Formula  Space group  Case  Functional  Remark  Result
Ag2Cd3P10  R3m  Cd vacancy  r2SCAN with HSE06 band edges  further charges may be stable  zero phonon line (hole capture at charge -2) 0.84 eV; relaxation energy (hole capture at charge -2) 0.15 eV; mean phonon energy (hole capture at charge -2) 19 meV; lower bound on the Huang Rhys factor (hole capture at charge -2) 7.7; classical barrier to nonradiative capture (hole capture at charge -2) 0.83 eV; emission peak if radiative (hole capture at charge -2) 0.70 eV
magnesium plutonium chloride MgPuCl6  C2/m, no. 12  -  HSE06  -  computed layer band gap 2.62 eV
Bi12GeO20(1 1 0) surface  I23, no. 197  outermost layer half a layer of Bi, subsurface 3 O  r2SCAN  -  computed gap at face 2.81 eV
LaSb3O9  Cmcm, no. 63  W-for-Sb substitution, 8f site, fractional coordinates 0, 0.38, 0.59  r2SCAN with HSE06 band edges  further charges may be stable  unpaired electrons (charge +1) 0.00; unpaired electrons (charge 0) 1
Ga2Ca3Ge4O14(1 0 0) surface  C2, no. 5  outermost layer O, subsurface Ca, from the bulk band edges  r2SCAN  -  electron affinity 3.79 eV
intermetallic ScNiSn  P-62m, no. 189  dilute Cu impurity  r2SCAN  it replaces Ni; with a chemical potential of -0.55 eV for the replaced atom  heat of solution from its element -0.18 eV
thallium vanadium selenide Tl3VSe4  I-43m, no. 217  vacancy on the Tl sublattice  r2SCAN+rVV10 with HSE06 band edges  further charges may be stable  zero phonon line (electron capture at charge 0) 2.04 eV
scandium indium sulfide Sc3InS6  R3, no. 146  Sc on the In site  r2SCAN with HSE06 band edges  further charges may be stable  transition level above valence band (+2/0) 0.10 eV; transition level below conduction band (+2/0) 2.31 eV
In2Se2S  C2/m, no. 12  Mg-for-In substitution, 4i site, fractional coordinates 0.34, 0, -0.0, growth regime where this defect forms most readily  r2SCAN+rVV10 with HSE06 band edges  further charges may be stable; The perfect crystal gains by a distortion that a defect or a carrier set off in another calculation, so it is probably unstable at 0 K, and these numbers are for the undistorted form  formation energy with Fermi level at valence band top (charge +3) 1.08 eV; formation energy with Fermi level at valence band top (charge +1) 1.22 eV; formation energy with Fermi level at valence band top (charge 0) 1.24 eV; formation energy with Fermi level at valence band top (charge -1) 1.74 eV
intermetallic GdFe4Al8(1 0 1) surface  I4/mmm, no. 139  outermost layer Al, subsurface Al and Fe2Al2  r2SCAN  -  work function 4.23 eV
NiLa2O3F2  Cccm, no. 66  lanthanum–nickel anti-site defect pair, charge: 0  r2SCAN+U  ends as another defect, in which an exchanged atom lies far from the site that it was given  energy to exchange two nearby atoms 3.05 eV
barium zinc gallium silicide BaZnGa2Si  Imm2, no. 44  (1 1 2) slab, outermost layer Ga, subsurface BaZnGa  r2SCAN  -  work function 3.51 eV
MoSeS  P-3m1, no. 164  F-for-S substitution, in the growth regime where the defect forms most readily  r2SCAN+rVV10 with HSE06 band edges  -  formation energy with Fermi level in mid gap 1.48 eV
scheelite VLuO4(0 0 1) surface  -  outermost layer 2 O, subsurface LuV  r2SCAN  -  surface energy 0.86 J/m²
Fe7Pt  Im-3m  (211) surface, ending in half a plane of Fe over Fe3Pt  r2SCAN  -  outer atoms move out from slab middle (Fe) -0.16 Å
magnesium aluminum oxide Mg7Al22O40  Cm, no. 8  neutral vacancy on the O sublattice, under O-rich growth conditions, 2a site at x = 0.49, y = 0, z = 0.43  r2SCAN  -  unrelaxed formation energy 6.89 eV; change of net moment 0.0 μB